DFT results

HfSnPt2Se8 in P2/m, Cr substituting for Pt (site 2 of 2), 1 in 4
functional: HSE06
remark: doubtful: it includes the strain energy of another functional's geometry
substitutional energy: -0.49 eV

Rh3Zn in R-3m, Au substituting for Zn (site 2 of 2), 1 in 9
functional: LDA
remark: doubtful: it includes the strain energy of another functional's geometry
substitutional energy: 1.60 eV

orthorhombic TiTaRuCo intermetallic in Pmmm, orthorhombic, point defect W_Ta, 1 in 8
functional: WC
remark: doubtful: it includes the strain energy of another functional's geometry
substitutional energy: 1.00 eV

laitakarite (Bi4Se3) in R-3m, Sc substituting for Bi (6-fold site), 1 in 16
functional: r2SCAN+D3(BJ)-ATM+SOC
substitutional energy: -3.61 eV

monoclinic Ba2HfTe4 (barium hafnium telluride) in P21/m, monoclinic, point defect Sc_Hf, 1 in 4
functional: MACE-MPA-0 (machine-learned potential)
substitutional energy: -0.71 eV

cubic magnesium dioxide in Pa-3, cubic, point defect Ag_Mg, 1 in 16
functional: r2SCAN
substitutional energy: 6.77 eV

cubic NbIr7 intermetallic in Fm-3m, cubic, point defect Ru_Ir (next to 12 Ir), 1 in 28
functional: SevenNet-0 (machine-learned potential)
substitutional energy: -0.06 eV

Y4FeZn3 in P4/mmm, Mg substituting for Zn (14-fold site), 1 in 12
functional: HSE06
remark: doubtful: the cell isn't fully relaxed
substitutional energy: 0.37 eV

2H-ScCuO2, point defect Gd_Sc, 1 in 8
functional: r2SCAN
substitutional energy: 0.86 eV

In2Si2O7 in Fd-3m, Ga substituting for In, 1 in 8
functional: r2SCAN
substitutional energy: -0.26 eV

monoclinic Cd2Zn4SSe5 in Cm, monoclinic, point defect Hg_Zn (site 4 of 4), 1 in 12
functional: GAM
remark: doubtful: it includes the strain energy of another functional's geometry
substitutional energy: 1.13 eV

monoclinic Ta4MoSSe9 in Cm, monoclinic, point defect As_Se (site 9 of 9), 1 in 27
functional: rVV10
substitutional energy: 1.34 eV

tetragonal Sc4ZrZn intermetallic in P4/mmm, tetragonal, point defect Au_Zn, 1 in 4
functional: LDA
remark: doubtful: it includes the strain energy of another functional's geometry
substitutional energy: -0.84 eV

cubic ScAuZnIn intermetallic in F-43m, cubic, point defect Hg_Zn, 1 in 8
functional: HSE06
remark: doubtful: it includes the strain energy of another functional's geometry
substitutional energy: 0.11 eV

ScVCr2O6 in R3, Zn substituting for Cr (site 1 of 2), 1 in 8
functional: r2SCAN+rVV10
remark: doubtful: it includes the strain energy of another functional's geometry
substitutional energy: 1.30 eV

NiAs-type SnCu, point defect As_Cu, 1 in 16
functional: optB88-vdW
remark: doubtful: it includes the strain energy of another functional's geometry
substitutional energy: 0.41 eV

fluorite-type uranium dinitride, point defect As_N, 1 in 32
functional: PBEsol
remark: doubtful
substitutional energy: 4.76 eV

TiAg4 in C2/m, Sc substituting for Ti, 1 in 6
functional: HSE06
substitutional energy: -1.68 eV

hexagonal PdAg3 intermetallic in P63/mmc, hexagonal, point defect Li_Ag, 1 in 18
functional: r2SCAN
substitutional energy: -0.56 eV

L12 TiCo3 in Pm-3m, Pt substituting for Co, 1 in 24
functional: r2SCAN
remark: doubtful
substitutional energy: -1.14 eV

monoclinic CaZnF5 (calcium zinc fluoride) in C2/c, monoclinic, point defect Cd_Zn, 1 in 4
functional: HSE06
substitutional energy: 0.71 eV

tetragonal CuGa3As2Se2 in P-4m2, tetragonal, point defect Bi_As, 1 in 8
functional: HSE06
substitutional energy: 1.39 eV

hexagonal tricopper germanide in P63/mmc, hexagonal, point defect Ni_Cu, 1 in 18
functional: HSE06
substitutional energy: -0.24 eV

orthorhombic YScN2 (yttrium scandium nitride) in Cmmm, orthorhombic, point defect O_N (site 4 of 4), 1 in 24
functional: r2SCAN
substitutional energy: -3.26 eV

PbFCl-type europium oxide chloride, point defect H_O, 1 in 8
functional: SevenNet-0 (machine-learned potential)
substitutional energy: 1.99 eV

rhombohedral SrNi4O8 (strontium nickel oxide) in R-3m, rhombohedral, point defect Al_O (site 2 of 2), 1 in 16
functional: r2SCAN+rVV10
remark: doubtful: it includes the strain energy of another functional's geometry
substitutional energy: -2.86 eV

tetragonal MgGa2Te4 (magnesium gallium telluride) in I-4, tetragonal, point defect Ca_Mg, 1 in 5
functional: PBEsol
substitutional energy: -0.78 eV

cubic TiRuAl2 intermetallic in F-43m, cubic, point defect Zr_Ti, 1 in 16
functional: r2SCAN
substitutional energy: 0.38 eV

tetragonal YRuGa5 intermetallic in P4/mmm, tetragonal, point defect Ag_Ru, 1 in 4
functional: optB88-vdW
remark: doubtful: it includes the strain energy of another functional's geometry
substitutional energy: 1.39 eV

monoclinic Hf10VSnSb4 (hafnium vanadium tin antimonide) in C2, monoclinic, point defect Zr_Hf (6-fold site), 1 in 20
functional: SCAN+rVV10
remark: doubtful: it includes the strain energy of another functional's geometry
substitutional energy: -0.27 eV

triclinic MgNiZn11 intermetallic in P-1, triclinic, point defect Co_Zn (next to 10 Zn), 1 in 22
functional: r2SCAN
remark: doubtful
substitutional energy: -0.34 eV

triclinic NbMoS3Se in P1, triclinic, point defect Cl_Se, 1 in 6
functional: rVV10
substitutional energy: -1.22 eV